First-principles data

When kappa-Co₃AlC (#221) is calculated with SevenNet-l3i5 (machine-learned potential), the frequency of the lowest Γ-point optical mode (negative values denote imaginary frequencies) is 108.2 cm⁻¹.
When purple plague (AuAl₂) is calculated with PBEsol, the c44 is 53.04 GPa, the Poisson's ratio ν_H in the Hill approximation is 0.339, the speed of sound (longitudinal, polycrystalline) is 4.715 km s⁻¹, the v_t (polycrystal) is 2.329 km s⁻¹ and the Debye temperature derived from elastic moduli is 297.1 K. In the lab, it shows a Debye temperature of 192 K (from 197Au recoil-free fraction, Mössbauer recoil-free fraction).
When Al4P2AsSb (Cm) is calculated with PET-OMAD-S (machine-learned potential), the atomic volume is 22.9 Å³ per atom.
We ran SevenNet-0+D3(BJ) (machine-learned potential) on HgZn₅S₄Se₂ (#8) (biaxially strained by +0.5% in the (001) plane) and found that its atomic volume is 21.6 Å³ per atom.
When BiSb₃Te₆ (#8) (biaxially strained by -1% in the (001) plane) is calculated with PBE+D3(BJ), the unit cell dimension a is 15.07 Å, the cell parameter along the b axis is 4.212 Å, the cell length c is 9.826 Å, the density is 7.155 g/cm^3, the mean NN distance is 2.912 Å and the min. Sb–1NN distance is 2.874 Å.
We ran HSE06 on ordered InP₀.₅As₀.₅ (#115) (uniaxial [001] strain of +4.5%, laterally clamped) and found that its calculated minimum vertical band gap is 0.571 eV.
When InAs (P63mc) (on the lattice of InSb) is calculated with PBE+D3(BJ) (remark: doubtful), the c44 is 17.68 GPa, the Poisson's ratio ν_H in the Hill approximation is 0.072, the speed of sound (longitudinal, polycrystalline) is 3.084 km s⁻¹, the v_t (polycrystal) is 2.094 km s⁻¹ and the Debye temperature derived from elastic moduli is 207.7 K. In experiments on unstrained InAs (F-43m), the Poisson's ratio is 0.28 (polycrystal), the longitudinal speed of sound is 4.28 km/s and the transverse speed of sound is 2.35 km/s. In experiments on unstrained InAs (sphalerite, F-43m), the Debye temperature is 262 K (0 K).
When NiBr2 (R-3m) (+2.4% biaxial strain in the (0001) plane, other dimensions held) is calculated with vdW-DF-C09 (remark: without LO-TO splitting), the highest optical phonon frequency at Γ is 206 cm⁻¹.
When Mo₃Co₃SnGeSi₂ (#6) is calculated with LDA, the density of states within about 0.2 eV of the Fermi energy is 0.871 states/eV per atom.
When a sheet of MgSnS2 (+4% uniaxial strain along a shortest lattice vector) is calculated with PBE+rVV10L (remark: doubtful), the VBM depth below vacuum is 6.12 eV.
When PtSi4 (P4/nbm) (-4.5% uniaxial strain along [100], other dimensions held) is calculated with PBE, the uniaxial stress (tension positive) is -9.501 GPa.
When a free-standing 2D crystal of Ge₄NH₄Cl is calculated with PBE, the calculated band gap E_g is 1.39 eV.
We ran r2SCAN on Pb₄SeSTe₂ (#123) and found that its unit cell dimension a is 6.329 Å, its cell length c is 6.335 Å, its density is 7.819 g/cm^3, its mean NN distance is 3.165 Å, its min. S–1NN distance is 3.165 Å and its largest S–ligand distance in the first coordination shell is 3.168 Å.
We ran PET-MAD-S 1.6 (machine-learned potential) on BiAs (#160) (remark: doubtful: it relaxed to a cell whose proportions differ from the given one's by over 8%) and found that its atomic volume is 29.1 Å³ per atom.
When TiVO₄ (#65) is calculated with PBEsol, the density of states within about 0.2 eV of the Fermi energy is 0.460 states/eV per atom, the spin polarization P close to the Fermi level is 97.37 %, the largest local spin magnetic moment μ_spin is 0.735 Bohr magnetons and the relative energy vs. the Pmn21 polymorph is -39.86 meV per atom.
When Heusler MnRh₂Ge is calculated with PBE, the atomic volume is 14.0 Å³ per atom.